Crystal; Space group; Case; Theory; Magnetic moment per atom [μB per atom]; measured
AuIn3Nd; I4mm, tetragonal; -; hybrid DFT (HSE06); 0.62; -
AgIrNi6; P4/mmm, tetragonal; -; DFT (LDA); 0.23; -
Co3Rh; P-6m2, hexagonal; -; DFT-PBEsol; 1.38; -
C10H10FeN4O10; P-1; at 3 GPa; mTASK; 0.11; -
FePd2Se2; Ibam, orthorhombic; uniaxial strain ε = -0.8% along [010]; DFT-PBEsol; 0.00; -
KUCuS3; Cmcm; -; AM05; 0.33; -
Ni8Pt; I4/mmm, tetragonal; -; GAM; 0.65; -
TaMnPd6; P4/mmm; at 15 GPa; DFT (r2SCAN); 0.58; -
magnetite (Fe3O4); Fd-3m; +1% uniaxial strain along [110]; hybrid DFT (HSE06); 0.57; unstrained Fe3O4 (magnetite, Fd-3m): saturation moment per atom 0.586 μB (0 K)
Fe5Sc; P6/mmm, hexagonal; under +4.5% shear between [1-100] and [11-20]; DFT (r2SCAN); 1.97; -
Cl6CrMgRb; P312, trigonal; -; DFT (LDA); 0.33; -
β-Mn2V2O7; C2/m; -2.4% biaxial strain in the (001) plane; PBEsol+U; 0.91; -
Fe4TaZn; F-43m, cubic; -; DFT-PBEsol; 0.93; -
uranium arsenide (UAs); Pm-3m, cubic; -; DFT-PBEsol; 1.32; -
Co5FePd; R3m, rhombohedral; uniaxial strain ε = -1.6% along [11-20]; DFT-PBEsol; 1.58; -
B2CrGaO6; R-3, rhombohedral; under uniaxial strain of +2.25% in the [0001] direction, other dimensions fixed; rSCAN; 0.30; -